First-principles data

compound & space group & system & functional & remark & result \\
\hline
GaAl₃ & C2/m & (010) facet, thickness t = 11.7 Å & PBE & - & density of states within about 0.2 eV of the Fermi level 0.402 states/eV per atom \\
gallium & - & (010) surface slab, t ≈ 12 Å, outermost Ga atoms replaced with As & PBE+D3(BJ) & - & density of states within about 0.2 eV of the Fermi level 0.389 states/eV per atom \\
vanadium diselenide & P3̄m1 & - & LDA & not the ground state & density of states within about 0.2 eV of the Fermi level 0.796 states/eV per atom; mean Fermi velocity 3.070 10⁵ m/s; largest spin moment on one atom 0.000 μB \\
MnFe₂Co & P4mm & - & PBE & - & density of states within about 0.2 eV of the Fermi level 0.713 states/eV per atom; mean Fermi velocity 2.263 10⁵ m/s; spin polarisation near the Fermi level 55.43 %; largest spin moment on one atom 2.644 μB \\
TiZrPTe₂ & R3m & two-dimensional structure, 2-layer slab & LDA (VWN) & - & density of states within about 0.2 eV of the Fermi level 0.483 states/eV per atom \\
PbSiGe₂ & Pmn2₁ & (010) facet, thickness t = 8.5 Å & r²SCAN+SOC & - & density of states within about 0.2 eV of the Fermi level 0.265 states/eV per atom \\
SnSi₂CGe₂ & Imm2 & - & WC & - & density of states within about 0.2 eV of the Fermi level 0.018 states/eV per atom \\
NbVC & P3m1 & - & PBEsol & - & density of states within about 0.2 eV of the Fermi level 0.608 states/eV per atom; mean Fermi velocity 2.345 10⁵ m/s \\
WMoC & Pna2₁ & (010) facet, thickness t = 6.1 Å & r2SCAN & - & density of states within about 0.2 eV of the Fermi level 0.666 states/eV per atom \\
CoPd & - & (001) film, about 9 Å thick ({311} on the underlying cubic axes) & PBEsol & - & density of states within about 0.2 eV of the Fermi level 1.297 states/eV per atom; spin polarisation near the Fermi level -77.91 %; largest spin moment on one atom 1.956 μB \\
BeCo₂Si & Fm3̄m & - & LDA & - & density of states within about 0.2 eV of the Fermi level 0.391 states/eV per atom; mean Fermi velocity 3.347 10⁵ m/s \\
TaMoSe4 & Cm & sheet, 1 layer & optB88-vdW & - & density of states within about 0.2 eV of the Fermi level 0.586 states/eV per atom \\
TiPtSi₂ & Pmn2₁ & - & optB88-vdW & - & density of states within about 0.2 eV of the Fermi level 0.430 states/eV per atom \\
Ru₂PtNi & Cm & (010) facet, thickness t = 5.3 Å & PBE & - & density of states within about 0.2 eV of the Fermi level 1.532 states/eV per atom \\
titanium aluminide & - & (110) surface slab, slab thickness ca. 8 Å, Miller indices {100} referred to the underlying cubic lattice & LDA & - & density of states within about 0.2 eV of the Fermi level 1.119 states/eV per atom \\
FeCu₄Al₅ & P4/mmm & - & r2SCAN & - & density of states within about 0.2 eV of the Fermi level 0.195 states/eV per atom \\
RhNiAs & P4/nmm & (100) facet, thickness t = 5.3 Å & r2SCAN & doubtful & density of states within about 0.2 eV of the Fermi level 0.594 states/eV per atom \\
PtCoOSe & R3m & (11-20) surface, 9.4 Å film & revPBE & - & density of states within about 0.2 eV of the Fermi level 0.580 states/eV per atom \\
IrNiGeSi & Pmc2₁ & (010) facet, thickness t = 17.8 Å & rev-vdW-DF2 & doubtful & density of states within about 0.2 eV of the Fermi level 0.315 states/eV per atom \\
rutile vanadium dioxide & P4₂/mnm & (001) facet, thickness t = 7.0 Å & vdW-DF-cx & - & density of states within about 0.2 eV of the Fermi level 0.457 states/eV per atom; spin polarisation near the Fermi level 84.77 %; largest spin moment on one atom 0.885 μB \\
MnNiAl₂ & P4/mmm & (110) facet, thickness t = 4.0 Å & PBEsol & - & density of states within about 0.2 eV of the Fermi level 0.809 states/eV per atom; spin polarisation near the Fermi level -34.57 %; largest spin moment on one atom 3.126 μB \\
HfTaSi & Pnma & (010) facet, thickness t = 7.2 Å & optB88-vdW & - & density of states within about 0.2 eV of the Fermi level 0.792 states/eV per atom \\
L12 Fe3Pd & Pm-3m & - & WC & - & density of states within about 0.2 eV of the Fermi level 1.156 states/eV per atom; mean Fermi velocity 3.039 10⁵ m/s; spin polarisation near the Fermi level -71.95 %; largest spin moment on one atom 2.760 μB \\
EuZn₂PAs & P3m1 & (112̄0) facet, thickness t = 6.1 Å & PBEsol & doubtful & density of states within about 0.2 eV of the Fermi level 1.046 states/eV per atom \\